{"compound": "wurtzite aluminum nitride", "space_group": "No. 186", "system": "Hf substituting for Al, charge -1, spin 1, about Cs symmetry, nucleus: N with 4 Al at 1.84 to 1.91 Å, 3.53 Å from the atom with the most spin", "method": "r²SCAN on HSE06 geometries", "remark": "the ground state is unsure", "CQ(¹⁴N) [MHz]": -0.32, "Voronoi atomic spin population ρ [electrons]": 0.107}